Computed values

Q: What does r²SCAN give for CuSc2N (Cmcm, no. 63)?
A: The ρλ product along the least favorable axis is 39.7 ×10⁻¹⁶ Ω m².

Task: estimate the r²SCAN result for InCoLa3 (P6_3/mmc, no. 194).
Answer: ρλ product along the least favorable axis 31.5 ×10⁻¹⁶ Ω m²

Task: estimate the r²SCAN result for YRhGe3 (Pmn21).
Answer: ρλ product along the least favorable axis 61.6 ×10⁻¹⁶ Ω m²

Task: estimate the r²SCAN result for CuTiSc (P4/nmm, no. 129).
Answer: ρλ product along the least favorable axis 20.8 ×10⁻¹⁶ Ω m² and current spin polarization -7 %

Q: What does r²SCAN give for Ag2CuPd3 (Cmmm, no. 65)?
A: The ρλ product along the least favorable axis is 12.8 ×10⁻¹⁶ Ω m².

Task: estimate the r²SCAN result for MgY2La8 (C2/m, no. 12).
Answer: ρλ product along the least favorable axis 27.8 ×10⁻¹⁶ Ω m²

Task: estimate the r²SCAN result for Au4Sr2GeSi3 (P-4m2, no. 115).
Answer: ρλ product along the least favorable axis 23.9 ×10⁻¹⁶ Ω m²

Task: estimate the r²SCAN result for Mn3CrSc2 (P6_3/mmc, no. 194).
Answer: ρλ product along the least favorable axis 36.4 ×10⁻¹⁶ Ω m²

Task: estimate the r²SCAN result for Al9Cu4Y11 (Cmmm, no. 65).
Answer: ρλ product along the least favorable axis 51.1 ×10⁻¹⁶ Ω m²

Q: What does r²SCAN give for Al5ZnBa5 (P-6m2, no. 187)?
A: The ρλ product along the least favorable axis is 90.3 ×10⁻¹⁶ Ω m².

Q: What does r²SCAN give for SnTa3C2 (P6_3/mmc, no. 194)?
A: The ρλ product along the least favorable axis is 17.4 ×10⁻¹⁶ Ω m².

Task: estimate the r²SCAN result for Ni2Zr (Cmcm, no. 63).
Answer: ρλ product along the least favorable axis 19.5 ×10⁻¹⁶ Ω m²